First-principles data

compound	space group	case	experimental value	theory	result
AgAl2LiO8Zn4	P21	-	-	DFT-r2SCAN	mass per unit volume 5.02 g/cm^3; formation energy with respect to competing phases 42 meV atom⁻¹; cohesive energy (E_coh) 4.58 eV atom⁻¹
Al2CmN3	Cmc21	-	-	DFT-r2SCAN	mass per unit volume 7.45 g/cm^3; formation energy with respect to competing phases 81 meV atom⁻¹; cohesive energy (E_coh) 5.75 eV atom⁻¹
NiSiV	P4/nmm	-	-	DFT-r2SCAN	mass per unit volume 6.17 g/cm^3; formation energy with respect to competing phases 51 meV atom⁻¹; cohesive energy (E_coh) 5.22 eV atom⁻¹; N(EF) 0.08 per eV per atom
CsPt5SnTe2	P4/mmm	-	-	DFT-r2SCAN	mass per unit volume 11.80 g/cm^3; formation energy with respect to competing phases 85 meV atom⁻¹; cohesive energy (E_coh) 4.57 eV atom⁻¹; N(EF) 0.46 per eV per atom
C7Hf4OSc2Ta2	R-3m	non-spin-polarized	-	DFT-r2SCAN	mass per unit volume 11.00 g/cm^3; cohesive energy (E_coh) 7.89 eV atom⁻¹; N(EF) 0.172 per eV per atom
GaNaO2	R-3m	-	GaNaO2 (β-NaFeO2 type, Pna21): density = 3.91 g/cm³	r2SCAN+rVV10	mass per unit volume 5.12 g/cm^3; formation energy with respect to competing phases -115 meV atom⁻¹; cohesive energy (E_coh) 4.57 eV atom⁻¹
Rb3Zr2I7	P2/m	-	-	r2SCAN+rVV10	mass per unit volume 4.59 g/cm^3; formation energy with respect to competing phases 17 meV atom⁻¹; cohesive energy (E_coh) 3.41 eV atom⁻¹
N3S2Sc6Tl2	P-3m1	-	-	DFT-r2SCAN	mass per unit volume 6.23 g/cm^3; formation energy with respect to competing phases 61 meV atom⁻¹; cohesive energy (E_coh) 5.40 eV atom⁻¹; N(EF) 0.35 per eV per atom